First-principles data

## silanol-terminated SiO2 (α-cristobalite, (101) face) with 4.9 single ≡Si–OH sites per nm², surface O atom (bonded to Si, and to Ta of the adsorbate; 0.3 Å below the adsorbate-free surface's top heavy atom) beside the adsorbed product of the step Ta-O-H* + Hf(NMe2)4 → Ta-O-Hf(NMe2)3* + HNMe2 (earlier: TaCl5 binds at O-H and loses Cl as HCl, then H2O replaces the grafted group's Cl with OH, releasing HCl (four times)), θ = 0.61 nm⁻²
HSE06 ΔSCF on r2SCAN+rVV10 geometries results
remark: its lab check passed, but had no case like this; the product may have lower forms
binding energy Eb of the oxygen 1s level with respect to the vacuum level of the surface without adsorbates (calibrated to one measured line): 536.69 eV
ΔEB(O 1s) relative to the substrate line: -1.26 eV

## hydroxylated α-Al2O3(0001) slab carrying 15.3 bridging OH groups per square nanometer of surface, surface O atom (bonded to H and 2 Al, and to C of the adsorbate; donating 2 H bonds to O; 0.1 Å above the adsorbate-free surface's top heavy atom) beside intact adsorbed CF2, θ = 0.73 nm⁻²
HSE06 ΔSCF on r2SCAN+rVV10 geometries results
remark: its lab check passed, but had no case like this
binding energy Eb of the oxygen 1s level with respect to the vacuum level of the surface without adsorbates (calibrated to one measured line): 537.13 eV
ΔEB(O 1s) relative to the substrate line: 2.97 eV

## fluorinated monoclinic HfO2(-111), with 18.3 F per nm², surface O atom (bonded to 3 Hf; 3.2 Å below the adsorbate-free surface's top heavy atom; one of 2 alike) beside intact adsorbed SiMe3(NMe2), coverage 0.76 per nm²
r2SCAN ΔSCF on r2SCAN+rVV10 geometries results
remark: its lab check passed, but had no case like this; the surface is metastable, as it has a lower form; a bond of the surface opens
binding energy Eb of the oxygen 1s level with respect to the vacuum level of the surface without adsorbates (calibrated to one measured line): 537.53 eV
ΔEB(O 1s) relative to the substrate line: -0.31 eV
initial-state contribution to the O 1s core-level shift relative to the substrate peak: -0.34 eV
final-state component of the O 1s CLS (referenced to the substrate line): 0.03 eV